Computed values

[SCAN+rVV10] Al3Ga5P4As4 in P-1: calculated electronic band gap = 0.00 eV
[HSE] CaNi4Sn6 in I-42m, (001) surface, 4.7 Å film: calculated electronic band gap = 0.00 eV
[r2SCAN+SOC] Hf2 In1 N1 in R3m, (112̄0) face, d_slab = 8.0 Å: calculated electronic band gap = 0.00 eV
[r²SCAN] Co2 Fe1 Ni2 Pt3 in P4mm, (110) face, d_slab = 7.6 Å: calculated electronic band gap = 0.00 eV
[GGA-PBEsol] Au1 Ba1 Ga1 in P2₁3, (001) face, d_slab = 10.4 Å: calculated electronic band gap = 0.00 eV
[HISS+SOC] S1 Se2 Zn3 in I4̄m2, (100) face, d_slab = 5.9 Å: calculated electronic band gap = 3.43 eV
[PBEsol+SOC] Fe2 La1 Si1 in R3̄m, (112̄0) face, d_slab = 4.0 Å: calculated electronic band gap = 0.00 eV
[HSEsol] Ni3 V1, thin (101̄0)-oriented layer, thickness: approx. 8 Å: calculated electronic band gap = 0.00 eV
[HSEsol] Mg1 Ni1 Sc1 in P4/mmm, (110) face, d_slab = 9.0 Å: calculated electronic band gap = 0.00 eV
[DFT-LDA] Ru1 Ta2 in P4/mmm, (101) face, d_slab = 12.1 Å: calculated electronic band gap = 0.00 eV
[HSE] As2 Cu2 Li3 Na1 in Pm: calculated electronic band gap = 0.70 eV
[DFT-LDA] Cl2 I1 V1 in Cmcm: calculated electronic band gap = 0.00 eV
[B3LYP] Cr3 Cs2 K1 Te6 in C2/m: calculated electronic band gap = 1.25 eV
[M06-SX] S4 Te2 Ti3 in C2/m: calculated electronic band gap = 0.00 eV
[GGA-PBEsol] Ca4 Ge1 S5 in I4, (100) face, d_slab = 13.3 Å: calculated electronic band gap = 1.89 eV
[HISS] Sn1 Ti1 Zr1 in I4/mmm: calculated electronic band gap = 0.00 eV
[MS0] Nb2 Ru1, thin (001)-oriented layer, thickness: approx. 10 Å: calculated electronic band gap = 0.00 eV
[HSE] Al2 Pd1 in Fm3̄m: calculated electronic band gap = 0.00 eV
[SOGGA11-X] Cd1 S2 Se4 Zn5 in P31m: calculated electronic band gap = 4.14 eV
[HSE] Mg2YAg, (110) film, about 7 Å thick: calculated electronic band gap = 0.00 eV
[DFT-LDA] S2 Sb5 Se5 in C2/m, (100) face, d_slab = 6.6 Å: calculated electronic band gap = 0.00 eV
[HSE06+D3] Bi1 S3 Sb1 in C2/m, two-dimensional (2D) nanosheet, thickness of 2 layers: calculated electronic band gap = 1.79 eV
[GGA-PBEsol] Pd3 Se3 Te1 in Cm: calculated electronic band gap = 0.00 eV
[HISS] Au5Ag2 in C2/c, (110) surface, 9.3 Å film: calculated electronic band gap = 0.00 eV
[r2SCAN+D3(BJ)] Al1 Cl3 in R3̄: calculated electronic band gap = 6.12 eV
[HSE] Mg3Y3Pt2Al in P-62m, (10-10) surface, 19.3 Å film: calculated electronic band gap = 0.00 eV
[HSE] Ag4 Cu5 in P1̄: calculated electronic band gap = 0.00 eV
[DD-RSH-CAM] BaSrZrMnO6 in F-43m (remark: not the ground state): calculated electronic band gap = 3.58 eV
[HSE] Fe1 Pd2 Zn1, thin (110)-oriented layer, thickness ≈ 8 Å, In substituted for the outermost Zn: calculated electronic band gap = 0.00 eV
[HISS] Bi1 Pd4 Pt4 in I4/mmm, (110) face, d_slab = 12.0 Å: calculated electronic band gap = 0.00 eV
[r²SCAN] Ag1 Ba1 Pd1 Zn2 in F222: calculated electronic band gap = 0.00 eV
[mBEEF] At1 Ba1 H1 in P4/nmm: calculated electronic band gap = 3.33 eV